DFT results

According to r²SCAN, a (110) slab of YB$_{12}$ (yttrium dodecaboride) (Fm$\bar{3}$m) (terminated by a half-occupied layer of YB$_2$ over 5 B) has a Δz of surface Y (positive away from the slab center) of -0.09 angstrom and a Δz of surface B (positive away from the slab center) of -0.06 angstrom.

At the r2SCAN+rVV10 level, a (21$\bar{3}$4)-oriented BaSeSrTe surface (R3m) (terminated by BaSeSrTe over BaSeSrTe, from the bulk band edges) shows an ionization energy of 4.5 eV.

At the r²SCAN level, the (001) surface of YMg2Pt (Cmcm) (ending in Mg over YPt) shows a γ$_{surf}$ of 1.0 J/m^2.

At the r2SCAN with HSE06 band edges level, a missing S atom (VS) in kesterite Ag$_2$GeS$_4$Zn (at the allowed chemical potentials that minimize its formation energy) shows a defect formation energy E^f for a mid-gap Fermi level of 1.59 eV.

At the HSE level, Pt diffusing interstitially in InP (indium(III) phosphide) (neutral charge state) shows a barrier to long-range migration in three dimensions of 0.91 eV.

At the r²SCAN level, a disordered solid solution of Sc$_{0.25}$Mn$_{0.75}$B$_2$ (P6/mmm) shows a formation energy per atom of -0.4 eV atom⁻¹.

According to r²SCAN, the (001) surface of Ca4GeN4 (P21/c) (ending in Ca over N) has a surface LUMO depth below the bulk conduction band minimum of 0.74 eV and an azimuthally averaged tensile surface stress of 0.8 N/m.

At the r2SCAN+rVV10 level, Bi$_2$BrRhSe$_4$ (C2/m) shows a cell volume per atom of 26 Å^3/atom.